{"formula": "Pb adatom on Nb(110)", "xc": "r2SCAN+rVV10", "adatom–Nb bond length (shortest) at the lowest-barrier diffusion transition state [angstrom]": 2.92, "saddle-point height over the outermost atom of the clean surface, lowest-energy hopping path [angstrom]": 2.44, "Bader charge at the saddle point of the lowest-barrier hop [e]": -0.18, "abs(m_s) of the adatom from Hirshfeld partitioning, saddle point of the lowest-barrier hop [μB]": 0.00}